First-principles data

## OH,H-co-terminated Si(100)-(2×1), one OH and one H per dimer, with same-side placement of every OH in the row, etch step (*Si)2(*SiH)Si(OH) + H2O(g) + H2O(g) → (*Si)2Si(OH)2 + *SiH2 + H2O(g) (H2O breaking the Si-Si dimer bond, with a second H2O as the proton's relay), 1.18 nm² supercell
r²SCAN+rVV10 results
remark: this method missed its lab check on barriers; a higher saddle may lie on the way
activation barrier (from the adsorbed state): 1.67 eV
transition-state energy (relative to the separated reactants): 0.28 eV
reverse barrier (from the adsorbed products): 1.67 eV

## amorphous Al2O3 with 7.2 OH per nm², reaction C2H2N3* + H2 → triazole + H* at a full inhibitor layer of 1,2,4-triazole (bound by triazole + OH* → C2H2N3* + H2O; 2.7 per nm²), 1.11 nm² cell
HSE06-D3(BJ)//r²SCAN+rVV10 results
remark: r2SCAN+rVV10 missed its lab check on layers' densities and losses; one patch of a glass that a learned potential made; the slab has a lower form
activation barrier (from the adsorbed state): 2.71 eV
transition-state energy (relative to the separated reactants): 2.64 eV
reaction energy (from the separated reactants to the adsorbed products): 1.76 eV
reaction energy (from the separated reactants to the separated products): 2.77 eV
desorption energy of the gaseous product: 1.01 eV

## OH-functionalized amorphous SiO2 at 4.1 OH/nm², etch step (*O)2SiF2 + CHF3(g) → (*O)SiF3 + *OCHF2 (CHF3 breaking the Si-O back bond; once the site has reacted with 1 HF), Si site with initial bond lengths Si-F 1.57, 1.58 Å and Si-O 1.60, 1.61 Å, breaking the 1.61 Å bond, 1.45 nm² cell
HSE06-D3(BJ)//r²SCAN+rVV10 with a CCSD(T) cluster correction results
remark: r2SCAN+rVV10 missed its lab check on barriers; one patch of a glass that a learned potential made; one site of one small amorphous model; the saddle may be that of another motion; the surface is metastable, as it has a lower form
activation barrier (from the adsorbed state): 2.67 eV
transition-state energy (relative to the separated reactants): 2.34 eV
reverse barrier: 2.67 eV
overall barrier (largest rise from any state to a later one): 2.67 eV

## a-Si3N4 surface bearing 4.3 NH2 groups and 4.3 NH groups per nm², reaction N-H* + Mo(NtBu)2(NMe2)2 → N-Mo(NtBu)(NHtBu)(NMe2)2* (Mo(NtBu)2(NMe2)2 = bis(tert-butylimido)bis(dimethylamido)molybdenum), surface cell area 2.33 nm²
HSE06-D3(BJ)//r²SCAN+rVV10 results
remark: r2SCAN+rVV10 missed its lab check on barriers; a lower path may exist; its edge-sharing tetrahedra may be unusually reactive; one patch of a glass that a learned potential made; the slab has a lower form
activation barrier (from the adsorbed state): 1.57 eV
transition-state energy (relative to the separated reactants): 0.35 eV

## a-HfO2 with an OH site density of 6.7 sites/nm², reaction C6H6N* + H* → aniline at a full inhibitor layer of aniline (bound by aniline + OH* → C6H6N* + H2O; 4.2 per nm²), surface cell area 1.19 nm²
optB88-vdW//r²SCAN+rVV10 results
remark: r2SCAN+rVV10 missed its lab check on layers' densities and losses; a higher saddle may lie on the way; an unconfirmed saddle; one patch of a glass that a learned potential made
activation barrier: 0.62 eV

## Si0.5Ge0.5(100)-(2×1) surface, each dimer atom capped by one Cl, etch step (*Si)SiCl3 + HCl(g) → *SiH + SiCl4(g) (HCl breaking the last Si-Si back bond; once the site has reacted with 2 HCl), 1.22 nm² supercell
HSE06-D3(BJ)//r²SCAN+rVV10 results
remark: r2SCAN+rVV10 missed its lab check on barriers; a higher saddle may lie on the way; a lower path may exist; includes the strain of a crowded layer; one random arrangement of the alloy
activation barrier (from the adsorbed state): 1.98 eV
transition-state energy (relative to the separated reactants): 1.80 eV
reverse barrier (from the adsorbed products): 3.58 eV
overall barrier (largest rise from any state to a later one, desorption included): 1.98 eV

## bare W(110), reaction Hacac → acac* + H* (by O-H scission; Hacac = acetylacetone (enol)), 1.13 nm² cell
r²SCAN+rVV10 results
remark: this method missed its lab check on barriers
activation barrier (from the adsorbed state): 0.99 eV
transition-state energy (relative to the separated reactants): -2.13 eV

## (110) face of germanium capped with hydrogen atoms, reaction H* + H* → H2(g) (recombinative desorption) at two bonded surface atoms (Ge-H and Sn-H), 1.36 nm² supercell
HSE06-D3(BJ)//r²SCAN+rVV10 with a CCSD(T) cluster correction results
remark: r2SCAN+rVV10 missed its lab check on barriers; a higher saddle may lie on the way; the surface rearranged as it relaxed
activation barrier: 2.13 eV
reverse barrier (from the adsorbed products): 1.18 eV

## clean TiN(100), reaction TiCl4 → TiCl3* + Cl* at a full inhibitor layer of acetylacetone (enol) (bound by Hacac → C5H7O2* + ½ H2; 3.4 per nm²), surface cell area 1.78 nm²
optB88-vdW//r²SCAN+rVV10 results
remark: not checked against measurements; the adsorbed precursor is ionized, so this holds only at about one per cell
activation barrier (from the adsorbed state): 1.54 eV

## Ir(111) surface, no adsorbates or surface termination groups, reaction F* + SiF3* → SiF4 (ligand's removal by a reducing agent's fragment; following SiF4 → SiF3* + F*; the grafted Si is bonded to one Ir of the surface), 1.02 nm² supercell
rev-vdW-DF2//r²SCAN+rVV10 results
remark: not checked against measurements
activation barrier: 0.39 eV
reverse barrier (from the adsorbed products): 1.03 eV

## (110) face of germanium capped with hydrogen atoms, reaction Ge2H6(g) + H* → GeH3* + GeH4(g) (exchange with a surface group; the molecule's Ge atom gives one of its own H atoms to the leaving group, and takes the surface's) at a surface Ge atom, 1.36 nm² supercell
ωB97M-V//r²SCAN+rVV10 results
remark: not checked against measurements
activation barrier (from the adsorbed state): 1.66 eV
transition-state energy (relative to the separated reactants): 1.35 eV
reverse barrier (from the adsorbed products): 1.78 eV
overall barrier (largest rise from any state to a later one, desorption included): 1.66 eV

## AlN(0001) with a mixed 3:1 NH2:NH3 termination, one group on every top Al atom, reaction Mo(C6H6)2 → Mo(C6H6)* + C6H6, surface cell area 1.00 nm²
r²SCAN+rVV10 results
remark: this method missed its lab check on barriers; a lower path may exist; from a constrained structure, not a true saddle; the polar slab has an unscreened field
activation barrier (from the adsorbed state): 2.27 eV